{"compound": "pseudobrookite-type aluminum titanate", "system": "Cd_Al defect, 1 in 12", "method": "MACE-MPA-0 (machine-learned potential)", "substitutional energy [eV]": 6.55}
{"compound": "Rb₂MgCdF₆", "space_group": "Fm-3m", "system": "Cu_Cd defect, 1 in 4", "method": "LDA", "remark": "doubtful: it includes the strain energy of another functional's geometry", "substitutional energy [eV]": 1.98}